{"compound": "In4BiAs2Sb", "space_group": "P-4m2, tetragonal", "method": "r²SCAN", "density [g/cm³]": 5.989, "mean distance to the nearest neighbour [Å]": 2.731, "lattice constant a [Å]": 4.514, "lattice constant c [Å]": 12.79, "mean distance from the Bi site to its 4 nearest neighbours [Å]": 2.872}
{"compound": "Cu3P (copper(I) phosphide)", "space_group": "Pm-3m, cubic", "experiment": "Cu3P (P63cm): density 7.147 g/cm³", "method": "HSE06", "density [g/cm³]": 4.304, "mean distance to the nearest neighbour [Å]": 2.203, "lattice constant a [Å]": 4.406, "mean distance from the P site to its 6 nearest neighbours [Å]": 2.203}
{"compound": "MnGe2", "space_group": "C2/m", "method": "GGA-PBEsol", "density [g/cm³]": 7.890, "mean distance to the nearest neighbour [Å]": 2.429, "lattice constant a [Å]": 8.742, "lattice constant b [Å]": 3.058, "lattice constant c [Å]": 7.146, "β of the conventional cell [°]": 118.1}
{"compound": "PdHgF6", "space_group": "R-3", "experiment": "a = 5, c = 14.2 Å (powder)", "method": "r²SCAN", "density [g/cm³]": 6.328, "mean distance to the nearest neighbour [Å]": 1.970, "lattice constant a [Å]": 5.100, "lattice constant c [Å]": 14.71, "mean distance from the Pd site to its 6 nearest neighbours [Å]": 1.922}